First-principles data

trigonal La2Pd6Zn [P-3m1] by r²SCAN → lattice constant a 5.766 Å, lattice constant c 5.912 Å, density 9.576 g/cm³, mean distance to the nearest neighbour 2.616 Å, shortest distance between two atoms 2.516 Å